First-principles data

Compound & System & Method & Remark & Result \\
\hline
H-terminated Si(111) (one H per surface Si atom) & etch step (*Si)SiH2Cl + HCl(g) → *SiH + SiH2Cl2(g) (HCl breaking the last Si-Si back bond), in-plane cell area of 1.15 nm² & r2SCAN+rVV10 & - & ZPE(TS) − ZPE(adsorbed reactant) -0.04 eV; change in zero-point energy from the separated reactants to the transition state -0.01 eV; ΔZPE for reactant adsorption 0.03 eV; ZPE contribution to the overall reaction energy (reactants and products both separated) 0.06 eV \\
α-cristobalite SiO2(101) with 4.9 single silanols per nm² & reaction O-SiMe2(NMe2)* + H → O-SiMe(NMe2)(CH2)* + H2 (hydrogen abstraction by a radical; following O-H* + SiMe2(NMe2)2 → O-SiMe2(NMe2)* + HNMe2; the grafted Si is bonded to one O of the surface), 1.63 nm² cell & r2SCAN+rVV10 & - & zero-point correction to E$_{a}$ from the adsorbed state -0.09 eV; ZPE correction to the apparent activation barrier, measured from the separated reactants -0.06 eV; zero-point correction to E$_{ads}$ before reaction 0.03 eV; ΔE$_{ZPE}$ of the overall reaction, from separated reactants to separated products -0.09 eV \\
bare Si(001)-2×1 surface with one Ge atom occupying the closest equivalent top-layer position that has no bond to the site & reaction SiH3CH3(g) → SiH2CH3* + H* (dissociative adsorption) at the two atoms of one dimer (bare Si and bare Si), surface supercell of 2.36 nm² & r2SCAN+rVV10 & - & zero-point correction to E$_{a}$ from the adsorbed state -0.02 eV; ZPE correction to the apparent activation barrier, measured from the separated reactants 0.01 eV; zero-point correction to E$_{ads}$ before reaction 0.03 eV; zero-point energy correction to the reaction energy from the separated reactants to the product 0.04 eV \\
β-phase Si$_{3}$N$_{4}$(0001) with surface group densities of 6.0 nm⁻² (NH$_{2}$) and 6.0 nm⁻² (NH) & reaction N-H* + SiPh(OMe)3 → N-SiPh(OMe)2* + MeOH (first ligand exchange), surface supercell of 1.50 nm² & r2SCAN+rVV10 & - & zero-point correction to E$_{a}$ from the adsorbed state -0.11 eV; ZPE correction to the apparent activation barrier, measured from the separated reactants -0.10 eV; zero-point correction to E$_{ads}$ before reaction 0.01 eV; ΔE$_{ZPE}$ of the overall reaction, from separated reactants to separated products -0.05 eV \\
adsorbate-free Ge(100)-p(2×2), buckled dimers & etch step (*Ge)2(*GeF)GeF → the surface without it + GeF2(g) (GeF2 leaving, with its neighbour's F; once the site has reacted with 1 F2), cell area 1.28 nm² & r2SCAN+rVV10 & a structure isn't fully relaxed; it's only for a move to another site; its electronic state is in doubt; the saddle may be that of another motion & ΔE$_{ZPE}$ for the activation barrier -0.08 eV \\